Simulation summary

Calculations on the gas-phase reaction SnH3(iPr) → SnH3 + iPr with a collision-limit estimate on PBE0-D3(BJ) (remark: not checked against measurements) yield a log10 of an upper bound on the high-pressure rate constant in s⁻¹ (200 °C) of -7.8, a log10 of an upper bound on the high-pressure rate constant in s⁻¹ (300 °C) of -3.2 and a log10 of an upper bound on the high-pressure rate constant in s⁻¹ (400 °C) of 0.1. Calculations on P_O in indium gallium zinc oxide (InGaZnO4) (space group P2/m, monoclinic) (ordered cations, at the O site with nearest neighbours 3 In + 1 Zn (d_avg = 2.12 Å), spin moment 1 μB in the +6 charge state and 0 μB in the +5 charge state) with hybrid DFT (HSE06) (remark: it has rearranged away from the named sites; one charge is never the lowest (negative U); an unsure charge correction; from an extrapolated curve; such barriers missed their lab check, and real ones can be far lower) yield a classical capture barrier from the configuration-coordinate curves (electron capture at charge +6) of 1.15 eV. With RPBE//rev-vdW-DF2, we obtain for CHC adsorbed on Ru(10-15) (in-plane cell area 1.35 nm²) a mean formation energy per adsorbate (8.9 per nm², against CH4(g) and H2(g)) of 2.97 eV. Calculations on an O atom (bonded to 2 Ga and 1 Zn; 2.94 Å from the defect) at interstitial H (charge -1; as a hydroxyl; nearest metals Ga at 2.3 Å, Ga at 2.4 Å, Ga at 2.5 Å, In at 2.5 Å and In at 2.8 Å) in In-Ga-Zn oxide (amorphous, 2:3:1 metal atomic ratio) with DFT (r2SCAN) (remark: such values missed their lab check; a learned potential made the glass; it may ionize in a larger cell; metals trap two of the electrons, and in HSE06 such forms are almost never as stable as charge +1) yield a quadrupole coupling C_Q of ¹⁷O of 4.20 MHz and a field-gradient asymmetry η of 0.73. Calculations on H2O adsorbed on a full inhibitor layer of butylphosphonic acid (bound by BuPO3H2 + OH* → PC4H10O3* + H2O; 5.6 per nm²) on Cu2O(100) with bridging OH at an areal density of 5.6/nm², standing in for copper's native oxide (A = 1.43 nm² per cell) with r2SCAN+rVV10 yield a change in the cell's dipole moment on adsorption (positive if its positive end points outward) of -0.03 e Å, a zero-point correction to the adsorption energy of 0.04 eV and a harmonic entropy of adsorption (250 °C, 1 bar) of -95 J/(mol K). With ωB97M-V//r2SCAN+rVV10, we obtain for the reaction Al* + 3 F* + Al(CH3)3(g) → Al vacancy + AlF2(CH3)(g) + AlF(CH3)2(g) at a top Al atom (originally bonded to 4 F and 2 O) on amorphous AlOF (rebuilt surface, 1.39 nm² simulation cell) (remark: r2SCAN+rVV10 missed its lab check on which materials etch; one site of one small amorphous model) an overall reaction energy per atom removed of 4.97 eV. With RPBE//rev-vdW-DF2, we obtain for the reaction CH2NH2* → CHNH2* + H* on N/Ti-terminated TiN(100) (remark: not checked against measurements) a reaction energy (each species adsorbed separately) of 1.38 eV. With r2SCAN with semicore states, we obtain for an O atom (bonded to 3 In at 2.03 to 2.12 Å) in In-Ga-Zn oxide (amorphous, 3:1:2 metal atomic ratio) (non-defective cell, melt-quench realization 3) (remark: such values missed their lab check; a learned potential made the glass) a quadrupole coupling C_Q of ¹⁷O of 6.13 MHz.